Computed values

ordered Hf0.5Zr0.5O2 (Pc), complex of a W-on-Hf substitution and a La-on-Zr substitution (WHf–LaZr), polar orthorhombic phase, Hf and Zr in alternate (001) planes, charge 0, spin 1/2, about C1 symmetry, nucleus: W with 7 O at 1.85 to 2.28 Å, part of the defect and with the most spin
functional: DD-PBE0 on HSE06 geometries
remark: transition-metal guests' couplings missed their lab check; much of the isotropic part may be the PAW potential's error; the PAW potential made test molecules' isotropic parts too large; the orbital term is left out, and may be large; the isotropic part lacks core polarization
¹⁸³W isotropic hyperfine coupling constant: -195 MHz